{"formula": "hafnium(III) nitride", "sg": "Fm-3m", "case": "W randomly substituted for Hf, c = 12.0/100 per lattice site, or 24% relative to Hf sites only, static ions, directional average", "xc": "PBEsol + Kubo-Greenwood", "residual resistivity [μΩ cm]": 137, "residual resistivity per defect concentration [μΩ cm per % of sites]": 11}
{"formula": "N substituting for O near the interface of Al₂O₃ on GaN(0001)", "case": "4.7 Å inside the a-Al₂O₃ layer, measured from interface 1 with the Ga-face (0001) of GaN, site bonded to 3 Al atoms", "xc": "hybrid DFT (HSE06)", "remark": "one site in one model", "net spin moment (charge state 0) [μB]": 1, "length of the N atom's shortest bond, to Al (charge state 0) [Å]": 1.842, "intrinsic atomic orbital (IAO) charge of the N atom (charge state 0) [e]": -0.77, "largest Hirshfeld spin of one atom, on N (charge state 0) [μB]": 0.74}
{"formula": "atomic N on PF₃-precovered Rh(111) (3.0 PF₃/nm²)", "case": "A = 1.01 nm²", "xc": "r2SCAN+rVV10//rev-vdW-DF2", "remark": "the same calculation in rev-vdW-DF2 missed its lab check on clean surfaces; the slab's lower magnetic state isn't used", "formation energy (against NH3(g) and H2(g)) [eV]": 0.41, "change in adsorption energy from the clean surface (positive if weaker) [eV]": 0.07}
{"formula": "N adatom added to Al/Co-terminated CoAl(110) precovered with N at 4.4 nm⁻²", "case": "A = 0.91 nm²", "xc": "rev-vdW-DF2", "remark": "the program warned about an electronic state; the layer rearranges into a higher form than its reference, and a lower one may exist", "net Bader charge on the adsorbate [e]": -1.72, "work function change on adsorption [eV]": 0.14, "highest harmonic wavenumber of the adsorbate [cm-1]": 646}